Simulation summary

1. Sc segregated at the Σ9 (114)[1-10] symmetric tilt grain boundary in bcc Mo, substituting on the most open Mo site, one solute atom per 0.84 nm²: r2SCAN (remark: this method missed its lab check) impurity segregation energy with respect to the substitutional position in bulk Mo (negative = attractive) -1.38 eV